BEEF-vdW gives ZnAg4Mg2Ba in No. 166 an average DOS within approximately ±0.2 eV of the Fermi level of 0.444 states/eV per atom.
DFT-PBEsol predicts that a neutral Fe-on-B antisite in tetragonal iron hemiboride in No. 140 (24-atom simulation cell) has a mean radial shift ⟨Δr⟩ of the defect's first neighbours (negative if inward) of 0.067 Å and a largest host-atom relaxation distance of 0.085 Å.
DFT-PBEsol predicts that Co4Cr(110) in No. 87 (11.6 Å thick layer) (remark: doubtful) has a work function φ of 4.47 eV.
r2SCAN+rVV10 gives Sn3In3Ir4 in No. 10 an E_f of -0.23 eV atom⁻¹.
DFT-PBEsol gives CuPd2Hf(110) in No. 123 (4.7 Å thick layer) a calculated band gap of 0.00 eV.
DFT-HSE06 predicts that the (100) surface of HgS in Pmn21 (9.6 Å film) has an E_vac − E_CBM of 4.96 eV.
DFT-PBEsol predicts that a (110) slab of AuLa2Ge (around 10 Å in thickness, indices relative to the ordered structure's axes) has an average DOS within approximately ±0.2 eV of the Fermi level of 0.879 states/eV per atom.
DFT-PBEsol predicts that the (111) surface of TaH2 (tantalum dihydride) in No. 225 (20.8 Å thick layer) has an average DOS within approximately ±0.2 eV of the Fermi level of 0.334 states/eV per atom.
DFT-HSE06 gives As substituting for P (3-fold site) in Ba3Cu4P4 in P-3m1 (1 in 12) an average DOS within approximately ±0.4 eV of the Fermi level of 0.331 states/eV per atom.
DFT-HSE06 gives a neutral Pt vacancy in ScHfPtPd in F-43m (32-atom cell, from the pure elements) (remark: doubtful: it includes the strain energy of another functional's geometry) a defect formation energy of 3.39 eV.
PBEsol+U gives a neutral Zn monovacancy (site 2 of 3) in Zn5CdS3Se3 in No. 146 (24-atom simulation cell) a calculated widest band gap in the vicinity of the Fermi level of 1.285 eV and a calculated HOMO-LUMO gap of 0.000 eV.
DFT-PBEsol predicts that a neutral interstitial Li atom in VInCaF6 in No. 149 (27-atom simulation cell) has a largest host-atom relaxation distance of 0.295 Å.
PET-OMat-S (machine-learned potential) predicts that the (100) surface of K2CaBr4 in C2/m (6.1 Å film) has a surface formation energy of 0.14 J/m^2.
rVV10 gives Al25Sc2Ti9 in No. 5 (pair in the far arrangement) an average DOS within approximately ±0.4 eV of the Fermi level of 0.576 states/eV per atom.
DFT-PBEsol predicts that the (101) surface of BaRhB in P4/nmm (10.8 Å film) has a surface formation energy of 0.99 J/m^2.
DFT-r2SCAN gives Sr substituting for Sc in AlB2-type ScB2 in P6/mmm (12.5% Sr) a lattice parameter along the a axis of 3.175 Å, a lattice parameter c of 3.628 Å, a mean distance between the dopant and its 12 nearest neighbours of 2.667 Å and a relative change in mean atomic volume of 5.059 %.
HSEsol+SOC gives SrB2C2(100) in No. 127 (10.8 Å thick layer) (remark: doubtful: it includes the strain energy of another functional's geometry) a surface formation energy of 2.11 J/m^2.
r2SCAN+SOC predicts that MoSc3N4 in No. 13 has an average DOS within approximately ±0.4 eV of the Fermi level of 0.184 states/eV per atom.
DFT-PBEsol gives AgHoTe2 in No. 113 an E_f of -0.88 eV atom⁻¹.
r2SCANh gives a Rb atom occupying a Cs lattice site in Cs2PdCl4 (caesium tetrachloropalladate(II)) in No. 123 (8.33% Rb-doped) a calculated widest band gap in the vicinity of the Fermi level of 2.987 eV and a calculated HOMO-LUMO gap of 2.987 eV.
DFT-PBEsol gives a (100) slab of SnRu2Mg2 (roughly 10 angstroms thick, using the ordered phase's crystallographic axes, outermost magnesium atoms replaced by zinc) an average DOS within approximately ±0.2 eV of the Fermi level of 0.892 states/eV per atom, a spin polarization P close to the Fermi level of -8.88 % and a maximum site-projected spin moment of 0.308 Bohr magnetons.
DFT-PBEsol predicts that CrMoTa2N4 in No. 187 has a lowest q = 0 optical phonon frequency ν_opt (minus sign if imaginary) of 95.64 cm-1.
SevenNet-0 (machine-learned potential) predicts that Cu4Zr3Sc(110) in No. 123 (9.1 Å thick layer) has a surface formation energy of 1.31 J/m^2.
BEEF-vdW predicts that Pb substituting for Ti (6-fold site) in Ti3AlC2 in P63/mmc (1 in 24) (remark: doubtful: it includes the strain energy of another functional's geometry) has a substitution energy E_sub of 8.67 eV.
DFT-PBEsol gives WZr2Si2(100) in No. 127 (10.0 Å thick layer) a calculated band gap of 0.00 eV.
DFT-HSE06 gives a Mo atom occupying a Ti lattice site in Heusler AlPd2Ti in No. 225 (1 of 8 replaced) a substitution energy E_sub of 2.52 eV.
DFT-r2SCAN gives a neutral Pt monovacancy in Ga2PtZr in No. 62 (32-atom simulation cell) an average DOS within approximately ±0.4 eV of the Fermi level of 0.304 states/eV per atom.
vdW-DF-cx gives PtMgAs(110) in No. 216 (6.4 Å thick layer) a calculated band gap of 0.00 eV.
DFT-PBEsol gives AlCo2Ti2 in No. 127 a V/N of 13.3 A^3/atom.
DFT-PBEsol predicts that a Mn atom occupying a Ca lattice site in cubic calcium difluoride (1 of 8 replaced) has a substitution energy E_sub of 5.41 eV.
DFT-r2SCAN gives the (0001) surface of La2Se3 in R-3c (13.0 Å film) a calculated band gap of 2.41 eV. In the lab, bulk La2Se3 (I-43d) shows a band gap of 2.3 eV.
rVV10 predicts that NbSeSI2 in No. 2 has a mh* (harmonic average over directions) of 1.419 m_e, a G_Hill of 12.79 GPa, a polycrystalline Young's modulus (Hill) of 32.48 GPa and a VRH Poisson's ratio of 0.270.